Compound  Symmetry  Case  Functional  Remark  Result
La2Au4ZnGa3  P-4m2  Cd substituting for Ga (5-fold site), 1 in 12  HISS  -  electronic DOS in a window of about ±0.4 eV centered on the Fermi energy 0.430 states/eV per atom
Ti2Ge  P4/nmm, No. 129  hafnium atom occupying a titanium lattice site (HfTi) (5-fold site), 1 in 16  PBEsol  -  electronic DOS in a window of about ±0.4 eV centered on the Fermi energy 0.867 states/eV per atom
YRh2NiSi2  Imma, No. 74  neutral yttrium vacancy (VY), 36-atom cell  HSE06  -  electronic DOS in a window of about ±0.4 eV centered on the Fermi energy 0.261 states/eV per atom
ditantalum silicide  I4/mcm, No. 140  lithium atom occupying a tantalum lattice site (LiTa), 1 in 16  PBEsol  -  electronic DOS in a window of about ±0.4 eV centered on the Fermi energy 0.558 states/eV per atom
HfZrSe2Te2  P-3m1, No. 164  antimony atom occupying a selenium lattice site (SbSe) (next to 3 Hf), 1 in 16  r2SCAN+D3(BJ)  -  electronic DOS in a window of about ±0.4 eV centered on the Fermi energy 0.188 states/eV per atom
Heusler MnFe2Si  -  zinc atom occupying a manganese lattice site (ZnMn), 25% Zn  HSEsol  -  electronic DOS in a window of about ±0.4 eV centered on the Fermi energy 0.506 states/eV per atom; spin polarization near the Fermi level -39.84 %; total spin magnetic moment of the cell 29.01 Bohr magnetons; maximum site-projected spin moment 3.332 Bohr magnetons
LaPd4Ge2  P42/mnm, No. 136  -  HSE06  -  electronic DOS in a window of about ±0.4 eV centered on the Fermi energy 0.429 states/eV per atom
La4Pt  I4/m, No. 87  neutral interstitial oxygen (O_i), 25-atom cell  r2SCAN+D3(BJ)-ATM  -  electronic DOS in a window of about ±0.4 eV centered on the Fermi energy 1.133 states/eV per atom
V8Ga2C3N3  P-3m1, No. 164  -  MS-PBEl  -  electronic DOS in a window of about ±0.4 eV centered on the Fermi energy 0.608 states/eV per atom
Pd2In3  P-3m1, No. 164  lead atom occupying an indium lattice site (PbIn) (6-fold site), 5.56% Pb  WC  -  electronic DOS in a window of about ±0.4 eV centered on the Fermi energy 0.302 states/eV per atom
Ni3RuCo4Si3Ge  Pm, No. 6  -  PBEsol  -  electronic DOS in a window of about ±0.4 eV centered on the Fermi energy 0.864 states/eV per atom; spin polarization near the Fermi level -2.69 %; maximum site-projected spin moment 0.161 Bohr magnetons; ΔH_mix relative to Ru4Co4Si3Ge (Pm) and Ni4Co4Si3Ge (Pm) 10.81 meV atom⁻¹
ZrTi2Te6  P-31m, No. 162  tantalum atom occupying a titanium lattice site (TaTi), 1 in 6  HSE06  -  electronic DOS in a window of about ±0.4 eV centered on the Fermi energy 0.279 states/eV per atom
ZrTa3Nb4  P4/mmm, No. 123  -  r2SCAN  -  electronic DOS in a window of about ±0.4 eV centered on the Fermi energy 1.435 states/eV per atom
Fe3AuO  Cmcm, No. 63  -  LDA  -  electronic DOS in a window of about ±0.4 eV centered on the Fermi energy 0.735 states/eV per atom; spin polarization near the Fermi level -51.63 %; maximum site-projected spin moment 2.906 Bohr magnetons
ScZrP2  R-3m  Ti substituting for Zr, 1 in 7  OFR2  -  electronic DOS in a window of about ±0.4 eV centered on the Fermi energy 0.394 states/eV per atom
Pd8AuSn6  R-3, No. 148  platinum atom occupying a palladium lattice site (PtPd) (12-fold site), 1 in 16  r2SCAN  -  electronic DOS in a window of about ±0.4 eV centered on the Fermi energy 0.374 states/eV per atom
NbRh3  Pm-3m, No. 221  -  WC  -  electronic DOS in a window of about ±0.4 eV centered on the Fermi energy 0.630 states/eV per atom
Hf6NS  P-31c, No. 163  neutral interstitial krypton (Kr_i), 32-atom cell  PBEsol  -  electronic DOS in a window of about ±0.4 eV centered on the Fermi energy 0.508 states/eV per atom
Ca4Pt3Ag  R-3m, No. 166  neutral calcium on the silver site (CaAg), 32-atom cell  PBEsol  -  electronic DOS in a window of about ±0.4 eV centered on the Fermi energy 0.366 states/eV per atom
Hf5MoSi4  P4/m, No. 83  -  HSE06  -  electronic DOS in a window of about ±0.4 eV centered on the Fermi energy 0.349 states/eV per atom
hP12-tungsten diboride  -  tellurium atom occupying a boron lattice site (TeB) (site 2 of 3), 1 in 32  r2SCAN  -  electronic DOS in a window of about ±0.4 eV centered on the Fermi energy 0.291 states/eV per atom
MgAg2TeSe4  Imma, No. 74  neutral selenium on the silver site (SeAg) (site 1 of 2), 32-atom cell  MS-PBEl  doubtful  electronic DOS in a window of about ±0.4 eV centered on the Fermi energy 0.264 states/eV per atom
HfTa7C8  P2/m  neutral Ta vacancy (site 1 of 5), 32-atom cell  PBEsol  -  electronic DOS in a window of about ±0.4 eV centered on the Fermi energy 0.286 states/eV per atom
W4C3  I4/mmm  P substituting for C (site 2 of 2), 1 in 15  r2SCAN+SOC  -  electronic DOS in a window of about ±0.4 eV centered on the Fermi energy 0.411 states/eV per atom